{"compound": "Ga3AlN3As", "space_group": "Pm", "system": "-2.4% biaxial strain in the (001) plane", "method": "vdW-DF-cx", "electronic density of states near the Fermi level (within about 0.2 eV) [states/eV per atom]": 0.068}
{"compound": "orthorhombic Cu2HgGeSe2Te2", "space_group": "Fmm2", "system": "(010) in-plane biaxial strain of +1.6%", "method": "HSE06", "volume [Å^3/atom]": 26.7}
{"compound": "orthorhombic Pt2NiGe", "space_group": "Fmmm", "method": "PET-OMat-S (machine-learned potential)", "volume [Å^3/atom]": 14.2}
{"compound": "BeTe", "space_group": "P42/mnm", "method": "PBEsol", "Voigt–Reuss–Hill shear modulus [GPa]": 23.89, "VRH Young's modulus [GPa]": 62.59, "E − EZB [meV atom⁻¹]": 71.13, "polycrystalline Poisson's ratio ν (Hill average)": 0.310, "longitudinal wave velocity of the polycrystalline aggregate [km s⁻¹]": 4.213}
{"compound": "hexagonal Ni6SnSb", "space_group": "P-6m2", "method": "vdW-DF2", "lowest ω_opt(Γ) (< 0 if imaginary) [cm^-1]": 78.45}
{"compound": "TaMo3Au2", "space_group": "Amm2", "method": "EAM (force field)", "remark": "doubtful: it relaxed to a cell whose proportions differ from the given one's by over 8%", "volume [Å^3/atom]": 16.8}
{"compound": "kesterite Ag2ZnGeS4", "method": "r2SCAN", "length of lattice vector a [Å]": 5.743, "lattice parameter c [Å]": 10.42, "ρ [g/cm^3]": 4.660, "avg. NN distance rNN [Å]": 2.326, "observed": "Ag2ZnGeS4 (tetragonal): density 4.6799 g/cm³ (calculated from X-ray lattice parameters)"}
{"compound": "orthorhombic Zr2Nb", "space_group": "Cmcm", "method": "HSEsol", "volume [Å^3/atom]": 20.8}
{"compound": "tetragonal W2Al", "space_group": "I4/mmm", "method": "HSE06", "computed electronic band gap [eV]": 0.00}
{"compound": "hexagonal Hf4AlC2As", "space_group": "P-6m2", "method": "r2SCAN", "electronic density of states near the Fermi level (within about 0.2 eV) [states/eV per atom]": 0.393}
{"compound": "trigonal Sr2MgS3", "space_group": "P-3m1", "system": "cell parameters taken from Ca2MgS3", "method": "r2SCAN", "avg. NN distance rNN [Å]": 2.733, "average Sr-site bond length (6 nearest neighbors) [Å]": 2.855}
{"compound": "trigonal B2NP", "space_group": "P3m1", "system": "(11-20) in-plane biaxial strain of +1.5%", "method": "WC", "strain-induced change in total energy [meV atom⁻¹]": 7.032, "average of the two in-plane principal stresses (tension taken as positive) [GPa]": 8.229}